Calculated properties

Compound	System	Theory	Remark	Transition-state energy relative to the separated reactants [eV]	E_a from the adsorbed state [eV]	ΔE_TS, inhibited minus uninhibited surface, each at its best site [eV]	Reaction energy with the products still adsorbed, referenced to the separated reactants [eV]	ΔE_rxn (separated reactants → separated products) [eV]
a-SiO2 with a surface OH coverage of 4.1 per nm²	reaction O-H* + WF6 → O-WF5* + HF at a full inhibitor layer of acetic acid (bound by AcOH + OH* → C2H3O2* + H2O; 3.4 per nm²), less one molecule per cell,, 1.45 nm² supercell	ωB97M-V//r2SCAN+rVV10	not checked against measurements; one patch of a glass that a learned potential made; the slab has a lower form	0.51	0.89	0.41	-0.47	-0.06